Compound, Symmetry, Case, Theory, Remark, Result
In₅NAs₄, I4̄, "mercury atom occupying an indium lattice site (next to 4 As), site fraction 1/20", DFT-HSE06, -, calculated gap between the highest occupied and lowest unoccupied levels 0.000 eV
Sr₂Pd₄Zn₅, Fmmm, "indium atom occupying a zinc lattice site (site 3 of 3), site fraction 1/15", DFT-PBEsol, -, "near-Fermi-level density of states (DOS, window half-width ≈ 0.4 eV) 0.375 states/eV per atom"
LaCu3P2, C2/m, "(100) surface, 6.6 Å film", DFT-r2SCAN, -, "near-Fermi-level density of states (DOS, window half-width ≈ 0.2 eV) 0.349 states/eV per atom"
ZrTi3Co4Ge4, Pm, -, DFT-PBEsol, -, volume per atom 14 A^3/atom
Al5P4Sb, I-4, "neutral Al-on-Sb antisite, 40-atom cell", DD-r2SCANH, -, calculated widest gap in the density of states around E_F 1.081 eV; calculated gap between the highest occupied and lowest unoccupied levels 1.081 eV; total spin magnetic moment of the cell 2 Bohr magnetons; maximum atom-resolved spin moment 0.377 Bohr magnetons
RbKMn2F6, I-42m, -, DFT-PBEsol, not the ground state, ΔH_f -2.5 eV per atom
Mo₄S₆TeSe, P1, -, r2SCAN+D3(BJ), -, electron band mass 0.70 mₑ
Rb₂AgRhCl₆, Fm3̄m, -, MS-B86bl, doubtful: it includes the strain energy of another functional's geometry, ΔH_f -1.1 eV per atom